DFT results

unsupported 8-cation-layer (101) slab cleaved from ferroelectric o-Hf$_{0.5}$Zr$_{0.5}$O$_2$ (Pca21), P ∥ c, alt. Hf/Zr planes, O swapped for 2 F on both sides, 3× per side per 37 Å² by r2SCAN+rVV10 (remark: not checked against measurements) -> average bond length of 3-fold coordinated O at the negative polar surface 2.05 Å, average net Bader charge of O with 3 cation neighbors at the P− surface -1.28 e
slab model of the tetragonal ZrO$_2$ (100) surface (P42/nmc, free-standing, 8 cation layers), indexed with a = 3.6 Å, b = 3.6 Å, c = 5.2 Å, coverage of 1 H$_2$O per 37 Å² on each surface by r2SCAN+rVV10 (remark: not checked against measurements; it may have no barrier to the lower form; only metastable) -> average metal–oxygen bond distance for surface O bonded to 3 cations 2.11 Å, mean QTAIM charge of surface O with 3 nearest-neighbour cations -1.31 e, mean metal–ligand bond length of surface OH species attached to 1 metal centre 2.03 Å, average Bader charge on surface OH species coordinated to 1 metal atom -0.68 e, average bond length d$_{avg}$ between surface OH and its 2 coordinating cations 2.20 Å, avg. OH Bader charge (at the surface, bound to 2 cations) -0.70 e
a free-standing (101) film of 8 cation layers cut from polar orthorhombic (Pca21) HfO2, polar axis c, with 1 × (3 O replaced by 2 N) on each face per 36 Å² cell, faces named by its polarization as cut by r2SCAN+rVV10 (remark: not checked against measurements; the film left that phase as it relaxed, and what it became depends on the search) -> average bond length of 3-fold coordinated O at the negative polar surface 2.13 Å, average net Bader charge of O with 3 cation neighbors at the P− surface -1.33 e
free-standing wz-ZnO(0001) (bulk space group P6_3mc, thickness of 3 cation layers), bare, faces named by its polarization as cut by r2SCAN+rVV10 (remark: not checked against measurements; the film left that phase as it relaxed, and what it became depends on the search) -> average bond length of 3-fold coordinated O at the negative polar surface 1.87 Å, average net Bader charge of O with 3 cation neighbors at the P− surface -1.26 e
freestanding Ga$_2$O$_3$ membrane with (010) faces and 10 cation layers, taken from the β polymorph (C2/m), Miller indices referred to a 12.2 × 3.0 × 5.8 Å cell, NH substituted for O, 3 per 69 Å² surface cell on each side by r2SCAN+rVV10 (remark: not checked against measurements) -> average metal–oxygen bond distance for surface O bonded to 3 cations 1.94 Å, mean QTAIM charge of surface O with 3 nearest-neighbour cations -1.27 e
8-cation-layer CeO$_2$(111) slab (fluorite, Fm-3m) in vacuum, zero adsorbate coverage by r2SCAN+rVV10 (remark: not checked against measurements) -> average metal–oxygen bond distance for surface O bonded to 3 cations 2.34 Å, mean QTAIM charge of surface O with 3 nearest-neighbour cations -1.19 e, average metal–oxygen bond distance for surface O bonded to 4 cations 2.34 Å, mean QTAIM charge of surface O with 4 nearest-neighbour cations -1.18 e